{"formula": "BaMnS2O8", "sg": "R-3", "case": "neutral Cu interstitial, 36-atom cell, from the pure elements", "xc": "hybrid DFT (HSE06)", "defect formation enthalpy ΔHf [eV]": 4.62}
{"formula": "ZrMoN2", "sg": "#148", "case": "neutral Mo vacancy (VMo) (site 1 of 2), 48-atom cell, μi = μi(pure element)", "xc": "DFT (r2SCAN)", "remark": "doubtful: it includes the strain energy of another functional's geometry", "defect formation enthalpy ΔHf [eV]": 1.36}
{"formula": "TiRu3Al2", "sg": "#123", "case": "neutral Al antisite on the Ti site (AlTi), 24-atom cell, μi = μi(pure element)", "xc": "hybrid DFT (HSE06)", "remark": "doubtful: it includes the strain energy of another functional's geometry", "defect formation enthalpy ΔHf [eV]": 0.50}
{"formula": "La2PdNi4Sb3", "sg": "#115", "case": "neutral Sb vacancy (VSb) (5-fold site), 30-atom cell, μi = μi(pure element)", "xc": "SevenNet-0 (machine-learned potential)", "defect formation enthalpy ΔHf [eV]": 2.44}
{"formula": "Ti3Ir2Zn3", "sg": "#189", "case": "neutral Zn antisite on the Ti site (ZnTi), 24-atom cell, μi = μi(pure element)", "xc": "DFT (r2SCAN)", "defect formation enthalpy ΔHf [eV]": 1.21}
{"formula": "KLiZnTe2", "sg": "#119", "case": "neutral Li interstitial (Li_i), 25-atom cell, μi = μi(pure element)", "xc": "DFT (r2SCAN)", "defect formation enthalpy ΔHf [eV]": 1.09}
{"formula": "Rb4K2Fe2O5", "sg": "#8", "case": "neutral O vacancy (VO) (site 2 of 3), 26-atom cell, μi = μi(pure element)", "xc": "DFT (r2SCAN)", "remark": "doubtful", "defect formation enthalpy ΔHf [eV]": 5.12}
{"formula": "SrCo3B2", "sg": "#191", "case": "neutral Co vacancy (VCo), 36-atom cell, μi = μi(pure element)", "xc": "DFT-PBEsol", "defect formation enthalpy ΔHf [eV]": 2.24}
{"formula": "Mg3IrCu2", "sg": "#164", "case": "neutral Cu antisite on the Mg site (CuMg) (next to 5 Cu and 3 Ir), 48-atom cell, μi = μi(pure element)", "xc": "MACE-MPA-0 (machine-learned potential)", "defect formation enthalpy ΔHf [eV]": 0.77}
{"formula": "Sr2IrN2", "sg": "#139", "case": "neutral Sr vacancy (VSr), 25-atom cell, μi = μi(pure element)", "xc": "hybrid DFT (HSE06)", "remark": "doubtful: it includes the strain energy of another functional's geometry", "defect formation enthalpy ΔHf [eV]": 2.33}
{"formula": "PdAg8", "sg": "#139", "case": "neutral Ag vacancy (VAg) (next to 11 Ag and 1 Pd), in the palladium-rich limit, using a cell of 27 atoms", "xc": "DFT-PBEsol", "defect formation enthalpy ΔHf [eV]": 1.06}
{"formula": "Au8In", "sg": "#12", "case": "neutral C interstitial (C_i), in the indium-rich limit, using a cell of 27 atoms", "xc": "PET-MAD-S 1.6 (machine-learned potential)", "defect formation enthalpy ΔHf [eV]": 4.35}
{"formula": "ordered Si0.5Ge0.5", "sg": "#146", "case": "neutral Ge vacancy (VGe) (site 3 of 4), in the silicon-rich limit, using a cell of 48 atoms", "xc": "DFT (r2SCAN)", "defect formation enthalpy ΔHf [eV]": 3.08}
{"formula": "BaCoS2O8", "sg": "#12", "case": "neutral O vacancy (VO) (site 3 of 3), 36-atom cell, μi = μi(pure element)", "xc": "DFT (r2SCAN)", "defect formation enthalpy ΔHf [eV]": 3.19}
{"formula": "ordered WS0.5Se1.5", "sg": "#25", "case": "neutral S vacancy (VS), 24-atom cell, μi = μi(pure element)", "xc": "DFT (LDA)", "remark": "doubtful: it includes the strain energy of another functional's geometry", "defect formation enthalpy ΔHf [eV]": 3.82}
{"formula": "HgZn5S6", "sg": "#156", "case": "neutral Zn vacancy (VZn) (site 3 of 5), 36-atom cell, μi = μi(pure element)", "xc": "r2SCAN+SOC", "defect formation enthalpy ΔHf [eV]": 4.47}
{"formula": "MgHgZn2Te4", "sg": "P3m1", "case": "neutral Te vacancy (next to 3 Hg and 1 Zn), 32-atom cell, from the pure elements", "xc": "r2SCAN+D4", "defect formation enthalpy ΔHf [eV]": 1.90}
{"formula": "AgSn2", "sg": "#139", "case": "neutral C interstitial (C_i), in the silver-rich limit, using a cell of 27 atoms", "xc": "DFT (LDA)", "remark": "doubtful: it includes the strain energy of another functional's geometry", "defect formation enthalpy ΔHf [eV]": 3.40}
{"formula": "PdCu4Sb", "sg": "#216", "case": "neutral Pd antisite on the Sb site (PdSb), 24-atom cell, μi = μi(pure element)", "xc": "DFT-PBEsol", "defect formation enthalpy ΔHf [eV]": 0.16}
{"formula": "TiSi2NbC4", "sg": "#156", "case": "neutral Nb antisite on the Ti site (NbTi), 32-atom cell, μi = μi(pure element)", "xc": "SevenNet-0 (machine-learned potential)", "defect formation enthalpy ΔHf [eV]": 0.66}
{"formula": "Y2ScGaN", "sg": "#123", "case": "neutral Ga antisite on the Sc site (GaSc), 30-atom cell, μi = μi(pure element)", "xc": "r2SCAN+D3(BJ)", "defect formation enthalpy ΔHf [eV]": 1.73}
{"formula": "V6MoAl", "sg": "Pm-3", "case": "neutral Mo vacancy, 32-atom cell, from the pure elements", "xc": "DFT (LDA)", "remark": "doubtful: it includes the strain energy of another functional's geometry", "defect formation enthalpy ΔHf [eV]": 3.51}
{"formula": "Hf2Ti6C5", "sg": "#8", "case": "neutral Hf vacancy (VHf) (3-fold site), 26-atom cell, μi = μi(pure element)", "xc": "DFT-PBEsol", "defect formation enthalpy ΔHf [eV]": 4.59}
{"formula": "MoGa3", "sg": "#136", "case": "neutral Ga vacancy (VGa) (3-fold site), in the gallium-rich limit, using a cell of 32 atoms", "xc": "PET-OMAD-S (machine-learned potential)", "defect formation enthalpy ΔHf [eV]": 2.17}